Computed values

formula & case & functional & remark & net p spin on the atom (in its PAW sphere) [electrons] \\
\hline
sapphire (alumina) & Y$_{Al}$–Zn$_{Al}$ complex, charge 0, spin 1/2, about C1 symmetry, nucleus: O with 3 Al at 1.87 to 1.98 Å, with the most spin & HSE06 & - & 0.569 \\
ferroelectric orthorhombic hafnium oxide & Mg$_{Hf}$–Si$_{Hf}$ complex, charge -1, spin 1/2, about C1 symmetry, nucleus: O with 1 Mg at 2.03 Å and 2 Hf at 2.04 to 2.11 Å, 2.98 Å from the atom with the most spin & HSE06 & this charge is never the stable one; the electron may be partly the host's own & 0.016 \\